First-principles data

crystal	space group	case	method	result
sodium silicide	C2/c	-	PET-MAD-S 1.6 (machine-learned potential)	energy of formation -0.07 eV/atom
TiGaSb	Fdd2	+2.4% equibiaxial strain in (010), other strain components zero	GGA-PBEsol	mean distance to the nearest neighbour 2.745 Å; shortest distance from Ti to its first shell of neighbours 2.733 Å; longest distance from Ti to its first shell of neighbours 3.507 Å